formula & symmetry & case & method & remark & electron affinity (EA) [eV] \\
\hline
(11$\bar{2}$0)-oriented ordered AlP$_{0.4}$As$_{0.6}$ surface & No. 160 & t$_{film}$ = 8.0 Å & PBE+D3(BJ) & - & 4.3 \\
ordered Mg$_{0.5}$Zn$_{0.5}$I$_2$ & No. 10 & atomically thin sheet, 1-layer-thick film & rev-vdW-DF2 & - & 4.4 \\
(11$\bar{2}$0)-oriented ordered In$_{0.2}$Ga$_{0.8}$Sb surface & No. 160 & t$_{film}$ = 4.4 Å & RPBE & - & 3.4 \\
(11$\bar{2}$0)-oriented ordered Ga$_{0.5}$Al$_{0.5}$N surface & No. 156 & t$_{film}$ = 9.4 Å & HSE06@PBE & - & 2.9 \\
(11$\bar{2}$0)-oriented wurtzite boron phosphide surface & - & t$_{film}$ = 6.3 Å & DFT (r2SCAN) & - & 4.3 \\
(100)-oriented ordered Ga$_{0.5}$Al$_{0.5}$As surface & No. 31 & t$_{film}$ = 8.1 Å & HSE06@PBE & - & 3.8 \\
Mg$_2$SnBr$_6$ & No. 12 & atomically thin sheet, 1-layer-thick film & HSE06@PBE & - & 3.1 \\
Ga2Al2GeO8 & C2/m & (001) surface, 22.9 Å film & DFT (r2SCAN) & - & 4.8 \\
(11$\bar{2}$0)-oriented ordered Mg$_{0.5}$Zn$_{0.5}$O surface & No. 156 & t$_{film}$ = 6.5 Å & DFT-PBEsol & - & 3.6 \\
GeTiO$_3$ & - & Bi incorporated on the Ge sublattice (Bi$_{Ge}$) in a sheet, substituted fraction x = 1/6 & DFT (LDA) & doubtful & 3.3 \\
(001)-oriented epsilon-iron monosilicide surface & - & t$_{film}$ = 4.5 Å & SCAN & doubtful & 4.5 \\
AgCl (silver chloride) & - & (001)-oriented film, ≈11 Å thick, Ag → Cu substitution at the outermost Ag sites & DFT (LDA) & - & 5.3 \\
(010)-oriented NaLiAl$_2$O$_4$ surface & No. 12 & t$_{film}$ = 7.1 Å & WC & - & 2.1 \\
Mg$_2$ZnCl$_6$ & - & atomically thin sheet & DFT-PBEsol & - & 3.0 \\
(11$\bar{2}$0)-oriented CaInAlO$_4$ surface & No. 160 & t$_{film}$ = 8.5 Å & DFT-PBE & - & 2.9 \\
AlCl3 & C2/m & sheet, 3 layers & PBE+D3(BJ) & - & 2.6 \\
(11$\bar{2}$0)-oriented CuPt-type In$_{0.5}$Al$_{0.5}$P surface & - & t$_{film}$ = 8.0 Å & AM05 & - & 4.1 \\
ZrPtSe$_4$ & No. 10 & atomically thin sheet, 3-layer & PBE+D3(BJ) & doubtful: the cells may differ in a second way, such as a distortion that only some of them made, so their differences needn't come from the stated change & 4.8 \\
(11$\bar{2}$0)-oriented ScZnAlO$_4$ surface & No. 160 & t$_{film}$ = 8.0 Å & DFT-PBE & - & 2.5 \\
(010)-oriented ordered Cd$_{0.5}$Zn$_{0.5}$Se surface & No. 26 & t$_{film}$ = 7.2 Å & DFT (r2SCAN) & - & 3.8 \\
InGaSSe & No. 160 & atomically thin sheet, 1-layer-thick film & PBE+D3 & doubtful & 4.5 \\
ordered GeS$_{0.5}$Se$_{0.5}$ & No. 11 & atomically thin sheet, 2-layer & HSE06@PBE & - & 3.3 \\
(100)-oriented ordered Cd$_{0.2}$Zn$_{0.8}$Se surface & No. 119 & t$_{film}$ = 4.0 Å & DFT-PBEsol & - & 3.5 \\
BiSbSe$_2$Te & No. 160 & atomically thin sheet, 1-layer-thick film & r2SCAN+rVV10 & - & 4.7 \\